{"formula": "ZrO₂ in the amorphous state", "case": "one triplet O2 molecule, bottleneck of one cell, d(center–nearest atom) = 0.95 Å in the unperturbed host, guest–host d_min = 2.18 Å for O···Zr", "xc": "rev-vdW-DF2 on r2SCAN+rVV10 geometries", "remark": "not checked against measurements; a learned potential made the glass; bonds of the glass change; the search can miss sites where the gas takes an electron or reacts; for the intact gas, which may also react with the glass; the gas reacts beyond the saddle; a structure isn't fully relaxed; the gas is partly an ion, which semilocal DFT favours; some of the gas's spin passes to the glass; the top is approximate, as no saddle converged", "barrier to permeation (highest point of the easiest path through the glass, relative to the free gas) [eV]": 2.97, "barrier to diffusion (highest point of the easiest path through the glass, relative to the lowest site) [eV]": 2.09}
{"formula": "an As dangling bond (backed by one As, one Ga and one In) with added SH near the interface of Al2O3 on As-terminated In0.5Ga0.5As(001)", "case": "1.3 Å into the In0.5Ga0.5As from interface 2, the lower As-terminated (001) face of In0.5Ga0.5As against Al2O3", "xc": "HSE06", "remark": "one site in one model; the passivant also bonds to other atoms", "net spin moment (charge state 0) [μB]": 0.00}
{"formula": "WO3", "sg": "P21/c", "case": "Pt on W's site", "xc": "r2SCAN", "remark": "this charge state isn't settled", "distance from the Pt atom to its nearest neighbour, O (charge +4) [Å]": 1.83, "displacement of the Pt atom from the lattice site (charge +4) [Å]": 0.43, "distance from the Pt atom to its nearest neighbour, O (charge +1) [Å]": 1.83, "displacement of the Pt atom from the lattice site (charge +1) [Å]": 0.19, "distance from the Pt atom to its nearest neighbour, O (charge 0) [Å]": 1.82, "displacement of the Pt atom from the lattice site (charge 0) [Å]": 0.20}
{"formula": "gas-phase dissociative ionization e⁻ + NbF4(OiPr) → NbF3(OiPr) + F⁺ + 2 e⁻", "xc": "PBE0-D3(BJ)//ωB97X-D3(BJ)", "remark": "not checked against measurements", "thermochemical threshold energy at 0 K [eV]": 22.70}
{"formula": "bare α-quartz SiO2(0001), closed by siloxane bridges", "case": "reaction HfCl4 → HfCl3* + Cl* (dissociative adsorption), 1.44 nm² supercell", "xc": "rev-vdW-DF2//r2SCAN+rVV10", "remark": "r2SCAN+rVV10 missed its lab check on barriers; a lower path may exist; another bond may react more easily; may be largely strain; the saddle may be that of another motion", "reverse barrier [eV]": 0.57}
{"formula": "reaction 5 Ti(N(CH3)2)4(g) + 3/2 Si3H8(g) → Ti5Si3(s) + 20 CH3NCH2(g) + 13 H2(g) + 3/2 SiH4(g)", "xc": "CCSD(T) with measured sublimation enthalpies and rev-vdW-DF2's formation energy of the solid", "reaction enthalpy at 298 K [eV]": 22.40}
{"formula": "non-crystalline In-Ga oxide of metal composition In:Ga = 3:1", "case": "O atom (bonded to 4 In; 3.83 Å from the defect) at an O vacancy holding two H (charge +2; as one H on metal and a hydroxyl; the missing O was bonded to 2 In and 2 Ga; nearest metals Ga at 1.8 Å, In at 2.4 Å, Ga at 2.4 Å, In at 2.4 Å and Ga at 3.4 Å)", "xc": "r2SCAN", "remark": "such values missed their lab check; a learned potential made the glass", "quadrupole coupling C_Q of ¹⁷O [MHz]": -2.45, "field-gradient asymmetry η": 0.22}
{"formula": "Ir(111), with a quarter layer of O in fcc hollows (2×2)", "case": "surface O atom (bonded to 3 Ir, and to Mo of the adsorbate; 0.1 Å below the adsorbate-free surface's top heavy atom) beside intact adsorbed MoOCl4, coverage 0.98 per nm²", "xc": "r2SCAN+rVV10", "remark": "at best metastable, as a reacted form is lower", "shortest bond length O-Ir [Å]": 2.03, "longest bond length O-Ir [Å]": 2.07, "bond length O-Mo (to the adsorbate) [Å]": 2.05}
{"formula": "ordered Ga₀.₅Al₀.₅Sb", "sg": "P4̄m2, No. 115", "case": "Li_Ga, ordered phase of the alloy", "xc": "DD-RSH-CAM", "remark": "a further charge may be stable", "highest stable charge [e]": 0.00, "lowest stable charge [e]": -2}
{"formula": "α-quartz germania", "sg": "P3₁21, No. 152", "case": "N_O-Hᵢ pair, charge +1, C1 symmetry, local vibrational mode: the 3rd highest of 3, an asymmetric Ge-N-Ge stretch, in a phonon gap", "xc": "HSE06 at r2SCAN's lattice", "remark": "its lab check passed, but had no case like this", "harmonic wavenumber [cm-1]": 667}
{"formula": "amorphous Ga-Zn oxide (Ga:Zn = 5:1)", "case": "O atom (bonded to 3 Ga at 1.83 to 2.08 Å), defect-free, quenched sample 7", "xc": "r2SCAN with semicore states", "remark": "such values missed their lab check; a learned potential made the glass", "quadrupole coupling C_Q of ¹⁷O [MHz]": 5.71}
{"formula": "aluminum antimonide (AlSb)", "case": "Sr_Al", "xc": "HSE06", "remark": "not checked against measurements", "lowest stable charge [e]": -1}
{"formula": "reaction IrF6* + H* → IrF5* + HF* on Si-terminated IrSi(011) (axes b < a < c) precovered with 10.2 H per nm²", "case": "supercell area of 1.57 nm²", "xc": "harmonic transition-state theory on RPBE//rev-vdW-DF2", "remark": "the barrier may be too low, as DFT didn't follow the whole path; DFT didn't follow the whole path; may be too fast, as any rise to the separated fragments isn't counted; further bonds break past the saddle", "log10 of the forward rate constant in s⁻¹ (200 °C, per site at unit coverages)": -0.6, "log10 of the forward rate constant in s⁻¹ (300 °C, per site at unit coverages)": 2.0, "log10 of the forward rate constant in s⁻¹ (400 °C, per site at unit coverages)": 3.8}
{"formula": "ordered AlSb₀.₁₂₅As₀.₈₇₅", "sg": "F4̄3m, No. 216", "case": "C_As, ordered-alloy host, defect on the 24g position with 4 Al neighbours (mean distance 2.47 Å), pure elements as chemical-potential references, Δμ = 0", "xc": "HSE06", "remark": "not checked against measurements", "formation energy with Fermi level in mid gap [eV]": 2.22, "most stable charge with Fermi level in mid gap [e]": -1, "formation energy with Fermi level at valence band top (charge -1) [eV]": 3.05}
{"formula": "gaseous CF2BrCF2Br", "case": "name: 1,2-dibromotetrafluoroethane", "xc": "G0W0@ωB97X-D3(BJ)//ωB97X-D3(BJ)", "remark": "not checked against measurements", "binding energy of occupied level 15 (counted from the highest, with levels of like energy grouped) [eV]": 20.7, "binding energy of occupied level 16 (counted from the highest, with levels of like energy grouped) [eV]": 20.9, "binding energy of occupied level 17 (counted from the highest, with levels of like energy grouped) [eV]": 22.6, "binding energy of occupied level 18 (counted from the highest, with levels of like energy grouped) [eV]": 24.2, "binding energy of occupied level 19 (counted from the highest, with levels of like energy grouped) [eV]": 26.4, "binding energy of occupied level 20 (counted from the highest, with levels of like energy grouped) [eV]": 27.0}
{"formula": "β-Si3N4(0001) with 6.0 NH2 and 6.0 NH per nm²", "case": "N atom (in Cl4H3N2Si2; bonded to H, N and Si; accepting an H bond from N) of the adsorbed product of the step N-Si(SiCl3)Cl2* + N2H4 → N-Si(SiCl3)Cl(NHNH2)* + HCl (earlier: Si2Cl6 binds at N-H and loses Cl as HCl; SiCl3 = trichlorosilyl), coverage 0.67 per nm²", "xc": "r2SCAN on r2SCAN+rVV10 geometries", "remark": "the product may have lower forms", "Bader charge of N (ground state) [e]": -1.19, "Bader charge of N (with the core hole, counting its charge) [e]": -1.08, "adsorbate's gain of Bader electrons with the core hole (which overstates the charge transfer)": 0.13}
{"formula": "amorphous In-Ga-Zn oxide (In:Ga:Zn = 4:1:1)", "case": "O atom (bonded to 3 In; 2.99 Å from the defect) at an O vacancy with one H 3.5 Å away (charge -1; as H on metal; the missing O was bonded to 2 In and 1 Ga; the metals nearest to the vacant site are In at 1.7 Å, In at 1.8 Å, In at 2.1 Å, In at 3.0 Å and In at 3.6 Å)", "xc": "LAK on r2SCAN geometries", "remark": "such values missed their lab check; a learned potential made the glass; it may ionize in a larger cell; metals trap two of the electrons, and in HSE06 such forms are almost never as stable as charge +1", "quadrupole coupling C_Q of ¹⁷O [MHz]": 5.17}
{"formula": "gallium arsenide (GaAs)", "case": "Moᵢ, at the global minimum of its migration energy profile", "xc": "HSE06", "remark": "the same calculation in r2SCAN missed its lab check", "lowest principal value of the elastic dipole (positive if it expands the crystal) (charge +2, Fermi level at the valence band top) [eV]": 4.6, "middle principal value of the elastic dipole (positive if it expands the crystal) (charge +2, Fermi level at the valence band top) [eV]": 6.1, "highest principal value of the elastic dipole (positive if it expands the crystal) (charge +2, Fermi level at the valence band top) [eV]": 6.1}
{"formula": "fluorinated MgO(111), with 13.1 bridging F per nm², after adsorbing 4.4 HF per nm²", "case": "removal of one surface atom as H2O(g), 0.92 nm² cell", "xc": "r2SCAN+rVV10", "remark": "not checked against measurements; a rebuilt layer, which a real surface needn't reach; an upper bound", "removal energy (at the easiest site found, with any ligands taken from the surface) [eV]": 2.71}
{"formula": "aluminum nitride (AlN)", "case": "Si_Al-Y_Al pair, charge -1, atom: Y with 5 N at 2.16 to 2.94 Å and 1 Si at 2.72 Å, part of the defect", "xc": "r2SCAN", "Bader charge of Y (ground state) [e]": 1.85}
{"formula": "monoclinic HfO2", "sg": "P21/c", "case": "Os on Hf's site, charge -3, spin 1/2, about C1 symmetry, nucleus: O with 1 Os at 2.08 Å and 3 Hf at 2.10 to 2.22 Å, 2.08 Å from the atom with the most spin", "xc": "r2SCAN on HSE06 geometries", "remark": "this charge is never the stable one; in a test radical the isotropic part was over 25% off the all-electron value", "isotropic ¹⁷O hyperfine coupling a [MHz]": 0.47, "axial ¹⁷O hyperfine coupling b (A∥ = a + 2b) [MHz]": -2.64}
{"formula": "adsorbed Bi monomer on graphene", "xc": "r2SCAN+rVV10", "distance to the nearest C atom (at its lowest site) [Å]": 3.89, "height above the clean surface's outermost atom (at its lowest site) [Å]": 3.65, "Bader charge (at its lowest site) [e]": 0.03, "magnitude of its Hirshfeld spin moment (at its lowest site) [μB]": 2.85}
{"formula": "bilayer MoSSe with the Se–Se interface (S–Mo–Se/Se–Mo–S) and AbA BcB stacking", "case": "8 GPa pressure applied perpendicular to the layers, first letter is the lowest site, anion sites in capitals", "xc": "rev-vdW-DF2 with spin-orbit coupling", "remark": "not checked against measurements", "valence band maximum relative to the vacuum above (at Γ) [eV]": -5.735, "share of the valence band maximum on layer 1 from the bottom [%]": 44, "share of the valence band maximum on layer 2 from the bottom [%]": 56, "conduction band minimum relative to the vacuum above (at 0.58 of the way from Γ to K) [eV]": -4.846, "share of the conduction band minimum on layer 1 from the bottom [%]": 63, "share of the conduction band minimum on layer 2 from the bottom [%]": 37}
{"formula": "one sulfur atom introduced into the amorphous W₂N structure", "case": "in one cell, at the most stable site, with nearby atoms W 2.37, W 2.40, W 2.44, W 2.54, W 2.55, N 2.61, N 2.63, W 2.71 Å away, without zero-point energy", "xc": "r2SCAN", "remark": "not checked against measurements; a most stable site has a host atom moved to another place, and a lower one may have been missed; a learned potential made the glass", "solution energy at the most stable site (per atom, from triplet S2 gas) [eV]": -1.56}